DFT results

P substituting for Sc at the Σ5 (210)[001] symmetric tilt grain boundary in L12 Al3Sc, 2.68 solute atoms per nm² / r2SCAN / d_min(P-Al) 2.54 angstrom / d_min(P-Sc) 2.74 angstrom / QTAIM (Bader) atomic charge of the P solute -2.38 e / segregation-induced normal expansion of the grain boundary, relative to the undecorated boundary 0.08 angstrom
Al2Cu in I4/mcm, P interstitial (P_i), alternative low-energy site, P coordinated by 5 Al and 2 Cu, 1.54 Å from the nearest ideal Al position, with host Al displaced off-lattice / r2SCAN / shortest P-Al interatomic distance 2.23 angstrom / shortest P-Cu interatomic distance 2.54 angstrom